DFT (PBEsol) gives a sheet of SnGeTe3Se (remark: doubtful: the cell and its end members may not have kept one structure) an enthalpy of mixing from the two-dimensional end members SnGeSe4 and SnGeTe4 of the same structure type of 20.27 meV atom⁻¹.
r2SCAN+D3(BJ) predicts that an ultrathin sheet of Sn2Ge2Te5Se3 (remark: doubtful: it includes the strain energy of another functional's geometry) has an enthalpy of mixing from the two-dimensional end members SnGeSe4 and SnGeTe4 of the same structure type of 33.74 meV atom⁻¹.